When In3 S6 Sc1 (R3, no. 146) is calculated with r2SCAN, the ΔE_hull is 38 meV per atom, the E_coh per atom is 3.98 eV per atom and the density ρ is 4.38 g cm⁻³.